DFT results

At the r²SCAN with HSE06 band edges level, interstitial Se (Seᵢ) in Be₂SeS [I4̄2d] shows a number of unpaired electrons (q = +2) of 0.00, a number of unpaired electrons (q = +1) of 1 and a number of unpaired electrons (q = 0) of 0.00.